DFT results

According to HSE06 on r²SCAN geometries, an O atom (neighbours Ga at 1.92 Å (which has 4 O), Zn at 1.98 Å (5 O), In at 2.23 Å (5 O), In at 2.35 Å (5 O); 2.49 Å from the defect) at interstitial H (charge -1; as H on metal; nearest metals In at 1.9 Å, Ga at 2.0 Å, Zn at 2.6 Å, Ga at 3.1 Å and Zn at 3.4 Å) in amorphous InGaZnO4 (remark: such values missed their lab check; a learned potential made the glass; usually not the lowest form at this charge) has a ¹⁷O quadrupolar coupling constant C_Q of 3.73 MHz and a quadrupole asymmetry parameter η of 0.81.